Simulation summary

Compound & Symmetry & Method & V/N [Å^3/atom] \\
\hline
Na$_2$Ba$_2$Mg$_{15}$ & R$\bar{3}$m & r2SCAN+rVV10 & 27.3 \\